Compound; Space group; System; Method; net spin magnetic moment per cell [μB]; Maximum local spin moment [μB]
Ge₇C; Imm2, No. 44; manganese incorporated on the germanium sublattice (site 5 of 7), 1 in 28; GGA-PBEsol; 2.964; 2.797